Calculated properties

- trigonal IrSF (space group P3m1): SevenNet-l3i5+D3(BJ) (machine-learned potential) compression modulus 53 GPa